{"compound": "Rb3Mn2Se4", "space_group": "C2/c", "method": "r2SCAN+rVV10", "density of states at the Fermi energy [per eV per atom]": 0.30}
{"compound": "Ca3RhGa3Ge2", "space_group": "P-62m", "method": "r²SCAN", "density of states at the Fermi energy [per eV per atom]": 0.63}
{"compound": "Ge4Zr5", "space_group": "No. 62", "method": "r²SCAN", "density of states at the Fermi energy [per eV per atom]": 0.40}
{"compound": "CaCo2B2N", "space_group": "I4/mmm", "method": "r²SCAN", "density of states at the Fermi energy [per eV per atom]": 0.38}
{"compound": "Si11Yb8", "space_group": "No. 44", "method": "r²SCAN", "density of states at the Fermi energy [per eV per atom]": 0.78}
{"compound": "Ga5MnTi", "space_group": "No. 123", "method": "r²SCAN", "density of states at the Fermi energy [per eV per atom]": 0.39}
{"compound": "Al4LaSc3", "space_group": "No. 51", "method": "r²SCAN", "density of states at the Fermi energy [per eV per atom]": 0.58}
{"compound": "In21Pd10Pr4", "space_group": "No. 12", "method": "r²SCAN", "density of states at the Fermi energy [per eV per atom]": 0.31}
{"compound": "GaMg3Pt4", "space_group": "No. 139", "method": "r²SCAN", "density of states at the Fermi energy [per eV per atom]": 0.19}
{"compound": "Rh3SiY4", "space_group": "No. 25", "method": "r²SCAN", "density of states at the Fermi energy [per eV per atom]": 0.52}
{"compound": "Fe12CoGe3", "space_group": "Pm-3m", "method": "r²SCAN", "density of states at the Fermi energy [per eV per atom]": 0.68}
{"compound": "AuGe4Sr2Zn3", "space_group": "No. 115", "method": "r²SCAN", "density of states at the Fermi energy [per eV per atom]": 0.29}
{"compound": "PtSrTe", "space_group": "No. 194", "method": "r2SCAN+rVV10", "density of states at the Fermi energy [per eV per atom]": 0.042}
{"compound": "Ag6NO11Tl", "space_group": "No. 42", "method": "r²SCAN", "density of states at the Fermi energy [per eV per atom]": 0.45}
{"compound": "Ba3CdO9Te2", "space_group": "No. 164", "method": "r²SCAN", "density of states at the Fermi energy [per eV per atom]": 0.013}
{"compound": "CuPbPr", "space_group": "No. 194", "method": "r²SCAN", "density of states at the Fermi energy [per eV per atom]": 0.24}
{"compound": "As3Rh4Sn", "space_group": "No. 6", "method": "r²SCAN", "density of states at the Fermi energy [per eV per atom]": 0.42}
{"compound": "Pd7Te3", "space_group": "No. 12", "method": "r²SCAN", "density of states at the Fermi energy [per eV per atom]": 0.58}
{"compound": "In2Ti5W", "space_group": "No. 139", "method": "r²SCAN", "density of states at the Fermi energy [per eV per atom]": 0.56}
{"compound": "AuCa3In3Sn2", "space_group": "No. 189", "method": "r²SCAN", "density of states at the Fermi energy [per eV per atom]": 0.19}
{"compound": "PtScZnZr", "space_group": "No. 47", "method": "r²SCAN", "density of states at the Fermi energy [per eV per atom]": 0.55}
{"compound": "CeCuSn", "space_group": "P63mc", "method": "r²SCAN", "density of states at the Fermi energy [per eV per atom]": 0.046}
{"compound": "AlCuHf", "space_group": "No. 189", "method": "r²SCAN", "density of states at the Fermi energy [per eV per atom]": 0.28}
{"compound": "Pu4PI5", "space_group": "C2/m", "method": "r2SCAN+U", "density of states at the Fermi energy [per eV per atom]": 0.87}